Computed values

formula	system	method	remark	result
low-density amorphous InGaZnO4 (mass density 5.53 g/cm³) containing an H_i defect	-	DFT (r2SCAN)	a learned potential made the glass; not checked against measurements; the RPA puts such levels lower in energy	standard deviation of ε(+1/-1) across sites (hydride only for q = -1) 0.18 eV
hydroxylated (101) face of α-cristobalite (SiO2) bearing 4.9 Q³ silanols per nm²	etch step (*O)SiF3 + H2O(g) → *OH + SiF3(OH)(g) (H2O breaking the last Si-O back bond), A_cell = 1.63 nm²	transition-state theory on HSE06-D3(BJ)//r2SCAN+rVV10 with a ωB97M-V cluster correction	r2SCAN+rVV10 missed its lab check on barriers	log10 of the reaction rate per free site in s⁻¹ from the gas phase at 1 Torr and 25 °C -12.1; log10 of the reaction rate per free site in s⁻¹ from the gas phase at 1 Torr and 250 °C -6.4; log10 of the reaction rate per free site in s⁻¹ from the gas phase at 1 Torr and 600 °C -3.3; decadic logarithm of the barrier-crossing rate constant in s⁻¹ from the adsorbed state at 25 °C -9.2; decadic logarithm of the barrier-crossing rate constant in s⁻¹ from the adsorbed state at 250 °C -0.2; decadic logarithm of the barrier-crossing rate constant in s⁻¹ from the adsorbed state at 600 °C 4.5